Computed values

When tetragonal Ni5AlSi [P4/mmm] is calculated with r²SCAN, the E_f is -0.40 eV per atom. We ran HSE06 on YNb3O6 [P6322] and found that its theoretical E_gap is 2.20 eV.